HSE06 run on Ca2ZnC3N6 (No. 12), P = 16 GPa finished: calculated lowest direct band-gap energy E_dir = 5.123 eV
SCAN+rVV10 run on Sr2SH2 (No. 164) finished: calculated lowest direct band-gap energy E_dir = 3.334 eV
r2SCAN0 run on ZnTlAlSe3Te (No. 1) finished: calculated lowest direct band-gap energy E_dir = 2.078 eV
vdW-DF2 run on Ca2In2S5 (P-3m1), +0.8% biaxial strain in the (0001) plane finished: calculated lowest direct band-gap energy E_dir = 0.275 eV
PBEsol run on ordered Sc0.5Al0.5N (No. 115), +2% biaxial (001) strain at constant perpendicular cell length finished: calculated lowest direct band-gap energy E_dir = 2.809 eV
GW (G0W0 from PBEsol) run on dehydroxylated pyrophyllite (Al2Si4O11) (P-1), +2.25% biaxial strain in the (001) plane finished: calculated lowest direct band-gap energy E_dir = 7.073 eV
GLLB-SC run on ordered In0.25Al0.75P (No. 156), +4.5% [0001]/[1-100] shear strain finished: calculated lowest direct band-gap energy E_dir = 2.900 eV
HSE06 run on RbNaMgSe2 (I-4m2), on the lattice of RbNaCdSe2 finished: calculated lowest direct band-gap energy E_dir = 3.071 eV